Calculated properties

Formula & Space group & System & Method & Conduction band minimum below the vacuum level [eV] \\
\hline
laurionite-type BaHOCl (010) & - & 9.5 Å thick film & DFT-r2SCAN & 0.74 \\
Cu2 Mo1 Se4 & I-42m & nanosheet, 1L & rVV10 & 4.39 \\